Simulation summary

formula & space group & case & method & strain perpendicular to the (0001) plane [%] \\
\hline
Mg2Ga3AlO8 & #160 & (0001) in-plane biaxial strain of -1.5% & r²SCAN & 0.937 \\